amorphous LaAlO₃ with one added Ga atom, defect charge +1, energetically preferred site of each cell, arithmetic mean over cells by DFT (r2SCAN) (remark: this method missed its lab check; a learned potential made the glass) -> nearest-neighbor distance of Ga 1.93 Å